r²SCAN+rVV10 predicts that Cs3Li2SnI9 (P-3m1) has a nearest neighbours (Li–I) of 2.65 Å, a nearest neighbours (Sn–I) of 2.88 Å and a nearest neighbours (Cs–I) of 4.04 Å.

r²SCAN+rVV10 gives CuBaBr4 (I-4m2, #119) a volume of 36.0 Å³ per atom.

r²SCAN predicts that La2PtGa7 (P-4m2) has a resistivity times mean free path along worst axis of 38.1 ×10⁻¹⁶ Ω m².

r²SCAN+rVV10 predicts that C12H8B2Br2O2 (P21/c, #14) has an elastic constant (C46) of 0.9 GPa.

r²SCAN predicts that Sc2Pt6B (R-3m) has a shear modulus of 28.5 GPa, a Young's modulus of 82.0 GPa, a Poisson ratio of 0.44, a density of 15.4 g/cm³, a hydrostatic bulk modulus of 212 GPa and a universal anisotropy index of 32.

r²SCAN+rVV10 predicts that Ba4AsN (P2/m, #10) has a nearest neighbours (Ba–N) of 2.78 Å and a nearest neighbours (Ba–As) of 3.16 Å.

r²SCAN predicts that In4CoMg (Pmma, #51) has a states at the Fermi level per eV per atom of its element (Co 3d) of 0.75, a states at the Fermi level per eV per atom of its element (In 5s) of 0.046 and a states at the Fermi level per eV per atom of its element (In 5p) of 0.21.

r²SCAN predicts that ZnAg2Ca6 (Fmmm, #69) has a mean Bader basin volume (Ca) of 20.1 Å³, a mean Bader basin volume (Ag) of 52.4 Å³ and a mean Bader basin volume (Zn) of 50.6 Å³.

r²SCAN+rVV10 predicts that PuCe2Cs2S6 (C2/m, #12) has a volume of 32.9 Å³ per atom.

r²SCAN+rVV10 predicts that GeSF2 (Pnna, #52) has an electrons per atom (filled shells, Ge 4s) of 0.9, a band centre from the valence band top (filled shells, Ge 4s) of -8.80 eV, an electrons per atom (filled shells, Ge 4p) of 1.1, a band centre from the valence band top (filled shells, Ge 4p) of -4.45 eV, an electrons per atom (filled shells, S 3p) of 4.4 and a band centre from the valence band top (filled shells, S 3p) of -1.93 eV.

r²SCAN gives In2AuSr2 (Amm2, #38) a wavelength (dip in reflectance) of 500 nm and a reflectance (dip in reflectance) of 40 %.

r²SCAN predicts that PuNp2U3N6 (C2/m, #12) has a calculated band gap of 0.00 eV.